r²SCAN run on cubic perovskite TiSrO₃, neutral vacant Ti site (VTi), periodic cell with 35 atoms finished: largest local spin magnetic moment μ_spin = 0.317 μB